Calculated properties

According to DFT-r2SCAN, ReCo5Al4 in P4/mmm has a volume of 12 A^3/atom.

According to DFT-r2SCAN, tetragonal Ti3Cu4(1 1 2) surface in I4/mmm, tetragonal has a workfunction of 4.0 eV.

At the DFT-r2SCAN level, orthorhombic Ti3TaN2 in Cmcm, orthorhombic shows a volume of 13 A^3/atom.

According to DFT-r2SCAN, the (100) surface of BeCdSi2As4 in I-4 has an E_vac − E_CBM (semilocal DFT) of 3.73 eV and an ionization potential (semilocal DFT) of 5.17 eV.